DFT results

B diffusion along the Σ11 (113)[1-10] symmetric tilt grain boundary in bcc W; RPBE (remark: the same calculation in r2SCAN missed its lab check); relative energy of substitutional B, referenced to the most stable B state there: 1.99 eV; relative stability of the B interstitial (energy above the lowest-energy B state there): 0.00 eV
zincblende Si$_{0.5}$Ge$_{0.5}$, vanadium in an interstitial position, an ordered alloy, charge +1, spin 2, about Td symmetry, nucleus: Si with 4 Ge at 2.40 Å, 9.91 Å from the atom with the most spin, mean of 12 alike; HSE06 (remark: the ground state is unsure; a mean over unlike nuclei or directions; the isotropic part lacks core polarization); Si-29 contact hyperfine constant: -0.45 MHz; ²⁹Si dipolar hyperfine coupling T (A∥ = a$_{iso}$ + 2T): -0.03 MHz
adsorbate-free Mo(110), band of the C-H stretch of CH bonded to two C and O (one mode per cell) at the reacting site after the step AlMe2(OiPr) → AlMe(OiPr)* + Me*, in-plane cell area of 1.1 nm²; r²SCAN+rVV10 (remark: not checked against measurements; the product may have lower forms); infrared intensity I$_⊥$ (per cell, field perpendicular to the surface plane): 21 km/mol
β-Ga2O3 (space group C2/m), vanadium (V, which isn't a vacancy) on Ga's site, charge +1, spin 1/2, on the Ga site with 6 O at a mean 2.00 Å, about Cs symmetry, nucleus: V with 6 O at 1.87 to 2.07 Å, part of the defect and with the most spin; r²SCAN on HSE06 geometries (remark: not checked against measurements); ⁵¹V nuclear quadrupole coupling constant (NQCC): -6.58 MHz
bare MgO(100), ordered monolayer of the amine C12H27N (R-NH2 → RNH2*, R = dodecyl), 3.79 molecules per nm², 1 per cell; r²SCAN+rVV10 on rev-vdW-DF2 geometries (remark: this kind of calculation missed its lab check; such changes were mostly too negative); work function shift relative to the uncoated surface, from the vacuum potential step in the absence of band bending: -1.32 eV
monoclinic HfO2 (space group P21/c), Nb on Hf's site next to Si on Hf's site, charge -1, spin 1, about C1 symmetry, nucleus: O with 2 Hf at 2.01 to 2.07 Å and 1 Nb at 2.15 Å, 2.15 Å from the atom with the most spin; HSE06; p-orbital spin population in the atom's PAW sphere: 0.013 electrons
hexagonal boron nitride, silicon atom occupying a boron lattice site paired with a silicon atom occupying a boron lattice site, at the measured lattice, charge +1, spin 1/2, about C1 symmetry, nucleus: N with 2 B at 1.43 Å and 1 Si at 1.69 Å, 1.69 Å from the atom with the most spin; PBEsol on HSE06 geometries; a$_{iso}$(¹⁴N): 19.0 MHz; ¹⁴N dipolar HFCC A$_{dip}$ (A∥ = A$_{iso}$ + 2A_dip): 3.05 MHz; ¹⁴N nuclear quadrupole coupling constant: -1.09 MHz; spin density integrated over the atom's Voronoi cell: 0.058 electrons
aqueous half-reaction [GeCl(OH)3] + 2 e⁻ ⇌ [GeOCl(OH)]²⁻ + H2O; ωB97M-V/C-PCM//B3LYP-D4 with no outer waters and a literature proton hydration energy (remark: the same calculation in ωB97M-V/SMD missed its lab check); standard redox potential (vs. SHE): -1.01 V
CH$_3$OH adsorbed on Ru(0001) precovered with 1.3 dmbd per nm², 1.59 nm² cell, dmbd: 2,3-dimethylbutadiene; RPBE//rev-vdW-DF2 (remark: the same calculation in rev-vdW-DF2 missed its lab check on clean surfaces); chemisorption or physisorption energy (negative if bound): 0.02 eV
an extra O atom in amorphous NbN, mean over cells, without zero-point energy; PBEsol on rescaled r²SCAN geometries (remark: not checked against measurements; a most stable site has a host atom moved to another place, and a lower one may have been missed; a cell of the glass isn't fully settled; the settled glass's own saddles weren't calculated, which makes the barrier unsure; for H in metallic glasses such barriers are mostly above the measured ones; a learned potential made the glass); diffusion energy barrier: 2.83 eV
the aqueous cleavage of the Ge-O bond of Ge(OH)3-OSiH3 (a cluster model of SiGe's oxide) by HF2⁻, 1 further explicit water, etchant at 1 mol/L, associative path; PBE0-D3(BJ)/SMD//B3LYP-D4 (remark: this method missed its lab check; the change with temperature is unreliable; with so few waters the barrier may be far off); decadic logarithm of the Eyring–Polanyi rate per bond in s⁻¹ at 80 °C with etchant at 1 mol dm⁻³: 7.2
alpha-alumina (space group No. 167), iridium in an interstitial position, charge 0, spin 1/2, about C1 symmetry, nucleus: O with 4 Al at 1.91 to 2.04 Å and 1 Ir at 2.36 Å, 2.36 Å from the atom with the most spin; HSE06 (remark: this charge is never the stable one); ¹⁷O isotropic hyperfine coupling constant: -69.4 MHz; anisotropic ¹⁷O hyperfine coupling constant b (A∥ = a + 2b): -9.86 MHz; e²qQ/h for ¹⁷O: 2.12 MHz; η: 0.67; spin density integrated over the atom's Voronoi cell: 0.069 electrons; N$_s$↑ − N$_s$↓ in the atom's PAW sphere: 0.008 electrons
cubic SrTiO$_3$ (Pm-3m) containing 2.1×10²¹ cm⁻³ substitutional W on Ti sites (12.5% site fraction), neutral dopants on a regular lattice, r2SCAN cell of the dopant-free crystal, SOC off; HSE06 on r²SCAN geometries (remark: not checked against measurements; unreliable, as the coarse k-mesh may polarize the carriers falsely); exchange splitting of the valence band maximum (minority minus majority spin): -0.010 eV; minority-spin CBM minus majority-spin CBM: 0.674 eV
MoC (space group P-6m2), Ge migration by the vacancy mechanism, on Mo's site, paired with a vacancy of Mo; PBEsol on r²SCAN geometries (remark: not checked against measurements; a lower resting form in this method isn't counted; activation energies built on it missed their lab check); barrier to migration parallel to the (001) plane: 2.88 eV; upper bound on the migration barrier for three-dimensional diffusion: 3.41 eV; highest saddle-point energy for solute jumps, relative to the most stable solute–vacancy pair: 0.30 eV
out-diffusion of phosphorus at the stepped (211) surface of rhodium, P at 1.4 atoms/nm², initial state the most stable site 2.15–4.3 Å beneath the surface, final state the most stable surface site; RPBE on rescaled rev-vdW-DF2 geometries (remark: not checked against measurements; a host atom moved far off its site; metastable, as a structure with a displaced host atom lies lower; a lower route may have been missed; not the effective barrier, as the route passes a lower minimum that would trap the atom); transition-state energy relative to the initial state, excluding zero-point energy: 0.58 eV
the aqueous cleavage of the Si-N bond of SiF3-NHSi(OH)3 (a cluster model of silicon nitride) by water (helped by H3PO4), 3 further explicit waters, etchant at 1 mol/L, associative path; ωB97M-V/SMD//B3LYP-D4 (remark: this method missed its lab check); electronic energy of the sixth intermediate relative to the separated reactants (adduct): -88.0 kJ/mol; electronic energy of the seventh transition state relative to the separated reactants (Si-N breaks): -73.5 kJ/mol; E$_{el}$(product complex) − E$_{el}$(separated reactants): -122.2 kJ/mol
C interstitial at the Σ5 (310)[001] symmetric tilt GB in fcc Cu, boundary decorated with one C atom per 0.20 nm², elongated along its normal at 0 K with the cross-section held fixed, bicrystal cell of 40 sites, smallest width 3.6 Å, interboundary distance 12 Å; GGA-PBEsol (remark: not checked against measurements; usually a few % past an instability); ideal tensile strength σ$_{max}$ (peak normal stress): 17.2 GPa
1.3×10²¹ cm⁻³ Tl-doped SiC (polytype 4H, P63mc, C-site dopant fraction 2.78%), neutral dopant in a periodic supercell, hexagonal site with 4 Si neighbors, undoped r2SCAN lattice parameters, 3m site symmetry, without SOC; HSE06 on r²SCAN geometries (remark: not checked against measurements; another form is close in energy, and other methods may prefer it); calculated average energy of the next-to-lowest minority-spin dopant-induced band in the gap, from the valence band edge: 1.90 eV; calculated onset of the second-lowest minority-spin impurity band within the bandgap above E$_{VBM}$: 1.57 eV; calculated top of the second-lowest minority-spin impurity band in the band gap, measured from the valence-band maximum: 2.86 eV; occupation of the second minority-spin in-gap impurity band counted up from the lowest: 75 %; Tl share of the second-lowest minority-spin impurity band in the gap: 33 %; projection of the second-lowest minority-spin in-gap impurity band onto the atoms adjacent to Tl: 28 %
amorphous Ga-Zn oxide (Ga:Zn = 5:1), O atom (neighbours Ga at 1.86 Å (which has 4 O), Ga at 1.89 Å (4 O), Zn at 1.99 Å (4 O); 2.47 Å from the defect) at an O vacancy (charge +2; the missing O was bonded to 2 Ga and 1 Zn; nearest metals Zn at 2.1 Å, Ga at 2.4 Å, Ga at 2.6 Å, Ga at 2.9 Å and Ga at 3.2 Å); LAK with a full core hole on r²SCAN geometries (remark: such values missed their lab check; a learned potential made the glass); shift in the O K-edge absorption threshold with respect to the same atom without the defect: -0.01 eV; O K-edge XAS centroid shift vs. the same atom in the defect-free structure: -0.39 eV
the aqueous cleavage of the Si-O bond of Si(OH)3-OSi(OH)3 (a cluster model of SiO2) by H3PO4, 1 further explicit water, etchant at 1 mol/L, associative path; ωB97M-V/SMD//B3LYP-D4 (remark: this method missed its lab check; the change with temperature is unreliable); free energy of activation ΔG$_{act}$ (80 °C, max. rise from reactants or any prior minimum): 83.9 kJ/mol; decadic logarithm of the Eyring–Polanyi rate per bond in s⁻¹ at 80 °C with etchant at 1 mol dm⁻³: 0.5; free energy of activation ΔG$_{act}$ (160 °C, max. rise from reactants or any prior minimum): 101.3 kJ/mol; decadic logarithm of the Eyring–Polanyi rate per bond in s⁻¹ at 160 °C with etchant at 1 mol dm⁻³: 0.7
adsorbate-free Ir(111), band of the symmetric C-H stretch of CH3 bonded to C (2 modes per cell) at the reacting site after the step ZnEt* → Zn* + Et* (earlier: ZnEt2 dissociates at its bond to Et), in-plane cell area of 1.0 nm²; GGA-PBEsol (remark: the product may have lower forms); mean bond distance of the stretching bonds: 1.111 Å
O vacancy with added F near the SiO$_2$/Si(001) interface (model 2), Si side of interface 1, d = 0.8 Å; HSE06 (remark: one site in one model; this method missed its lab check); (+1/-1) charge transition level above the Si VBM: 0.74 eV
ZrSSe(Se-Zr-S)/ZrS$_2$, halfway between AbC AcB and AbC BaC, ZrSSe on top and its atoms listed from the bottom, bottom-up stacking notation, uppercase anions, strained into a commensurate 1×1 cell; LDA (remark: not checked against measurements); total energy minus that of the AbC AcB-stacked structure: 13.71 meV per unit cell; vertical distance between the nearest atomic planes of adjacent layers: 2.974 Å; electrostatic potential difference (vacuum above minus vacuum below): 67.1 mV
anatase TiO2 (space group I41/amd), Sc on Ti's site, net spin 1 μB at charge 0 and 0 μB at charge -1; r²SCAN (remark: the same atoms are lower as another defect; such barriers missed their lab check, and real ones can be far lower); classical electron-capture energy barrier from the crossing of the configuration-coordinate curves, initial charge 0: 0.31 eV